Calculated properties

With Stillinger-Weber (force field), we obtain for Zn₂SSe (P3m1, No. 156) (at a pressure of 4 GPa) a V/N of 20.5 Å³/atom.
Calculations on BaRuPb₂O₆ (R-3, No. 148) (in the CaRuPb₂O₆ lattice) with SevenNet-l3i5 (machine-learned potential) (remark: without LO-TO splitting) yield a highest optical phonon frequency at Γ of 676 cm-1.
Calculations on MnOs2Al3 (Cmmm) with AM05 yield a D(E) averaged from about 0.4 eV below to about 0.4 eV above EF of 0.552 states/eV per atom and a max. atomic spin moment ms of 2.889 μB.
With r2SCAN, we obtain for CaMg3SnN4 (Cm) (remark: doubtful) a harmonic mean of the directional hole effective masses of 1.186 mₑ.